First-principles data

In₂Ga₂SSe₃ in R3m; r2SCAN meta-GGA (remark: doubtful: it includes the strain energy of another functional's geometry); E_form -0.65 eV atom⁻¹
Sr₂Au₂Zn₃Si₃ in C2; DFT (PBEsol); mean nearest-neighbour (NN) distance of zinc for a coordination number of 4 2.554 Å; mean nearest-neighbour (NN) distance of silicon for a coordination number of 4 2.527 Å